DFT results

LDA run on Ti2CrN3 (space group P-3m1, no. 164), (10-10)-oriented surface, 10.3 Å slab finished: total magnetic moment per atom = 0.22 μB/atom